DFT results

Within r²SCAN, Co2BeAl intermetallic (space group No. 225) is found to have a root mean square Fermi velocity of 6.35 10⁵ m/s, a plasma energy along the a direction of 5.87 eV, a b-axis plasma energy ħω_p of 5.87 eV and a plasma frequency for light polarized along c of 5.87 eV. MoSi (space group P4/nmm) was studied in r²SCAN, where its root mean square Fermi velocity equals 5.23 10⁵ m/s, its plasma energy along the a direction equals 4.00 eV, its b-axis plasma energy ħω_p equals 4.00 eV and its plasma frequency for light polarized along c equals 3.46 eV.